Simulation summary

crystal  space group  case  functional  remark  total magnetic moment per atom [μB/atom]
BaNi4O7  P63/m  -  r²SCAN  -  0.3
BaCrF6  Fm-3m  on the lattice of SrCrF6  HSE12s  -  0.2
BaVF6 (barium vanadium fluoride)  R-3  -  GGA-PBEsol  -  0.1
NpCuPO  P4/nmm  -  PBEsol+SOC  -  0.7
Ba4ZrTaRu2O12  R-3m  under biaxial strain of -0.5% in the (0001) plane  r²SCAN  -  0.1
VTe (vanadium telluride)  Cmcm  under biaxial strain of +2% in the (001) plane  HSE  -  0.0
Ti6Co5Ir  Immm  -  r²SCAN+rVV10  -  0.4
CsOsBr6 (cesium osmium bromide)  R-3m  pressurized to 1 GPa  GGA-PBEsol  doubtful: two programs disagree under PBEsol  0.4
Mn2AlB2 MAB phase  -  under biaxial strain of +1.2% in the (001) plane  GGA-PBEsol  -  0.2
HfMnRhNi intermetallic  F-43m  -  WC  -  1.1
Mn2MoN  P-6m2  -  r²SCAN+rVV10  -  0.9
Hf2Mn6B (hafnium manganese boride)  Fm-3m  -  r²SCAN  -  1.7
Fe3Ir4  I4/mmm  -  r²SCAN  -  1.2
Co7Pt  Fm-3m  +2% biaxial strain in the (001) plane  LDA  -  1.5
CoPt4 intermetallic  I4/mmm  under biaxial strain of +1.6% in the (001) plane  vdW-DF-cx  -  0.5
Ag3Mn3VS8  R-3m  +1.5% biaxial strain in the (0001) plane  BEEF-vdW  -  0.9